First-principles data

Bi5Lu3O12 (P212121) was studied in r2SCAN+U, where its theoretical direct gap E_g^dir equals 2.90 eV.
When As4S3 (Pnma) is measured, the density is 3.58 g/cm³ (dimorphite). Within HSE06+D3, tetraarsenic trisulfide (Pnma) is found to have a theoretical direct gap E_g^dir of 2.52 eV, a theoretical SOC-corrected band gap of 2.49 eV, a ρ_calc of 3.86 g cm⁻³ and a ΔE vs. competing phases of 39 meV atom⁻¹.
Within HSE, Be2F6Mg (Ibam) is found to have a theoretical direct gap E_g^dir of 9.70 eV, a ρ_calc of 2.14 g cm⁻³ and a ΔE vs. competing phases of 37 meV atom⁻¹.
beryllium bicarbonate (P4122) was studied in HSE, where its theoretical direct gap E_g^dir equals 8.11 eV.
Within HSEsol, pyrochlore calcium pyrotantalate is found to have a theoretical direct gap E_g^dir of 3.86 eV, a ρ_calc of 6.62 g cm⁻³ and a ΔE vs. competing phases of 17 meV atom⁻¹.
strontium peroxide (Pna21) was studied in HSE, where its theoretical direct gap E_g^dir equals 5.55 eV.
Within HSE, YBeSiO4(OH) (P21/c) is found to have a theoretical direct gap E_g^dir of 6.92 eV.
BrCl6Nb3Te (P3m1) was studied in r2SCAN+rVV10, where its theoretical direct gap E_g^dir equals 0.89 eV.